cubic FeAl in Pm-3m, tensile loading in the [111] direction, uniaxial stress state by DFT-r2SCAN (remark: a lower, probably false magnetic state was set aside; run without spin, though a magnetic state lies lower at the highest stress) → length of the most stretched Fe–Al bond at 12.5% tensile strain 2.767 Å, length of the most stretched Fe–Al bond at 15% tensile strain 2.828 Å